La3Pt8Bi (space group R3m) / r2SCAN / electrons per atom (filled shells, La 5d) 2.2 / band centre from the Fermi level (filled shells, La 5d) -3.46 eV / electrons per atom (filled shells, La 4f) 0.2 / band centre from the Fermi level (filled shells, La 4f) -2.47 eV / electrons per atom (filled shells, Pt 5d) 8.9 / band centre from the Fermi level (filled shells, Pt 5d) -3.45 eV
Ta5WMn4 (space group P4/mmm) / r2SCAN / states at Fermi level with spin-orbit coupling 0.49 per eV per atom / cohesive energy with spin-orbit coupling 5.90 eV/atom
Nb14MoAl (space group P4/mmm) / r2SCAN / field gradient Vzz (Mo) 1.90 ×10²¹ V/m² / field gradient's asymmetry (Mo) 0.00 / quadrupole coupling size (Mo) 1.01 MHz / highest NQR line (Mo) 0.304 MHz / field gradient Vzz (Al) 0.00 ×10²¹ V/m²
Sc5RuRh4 (space group P4/mmm) / r2SCAN / width of hyperbolic range 0.00 eV / mean interband ε2 from 800 to 2500 nm 45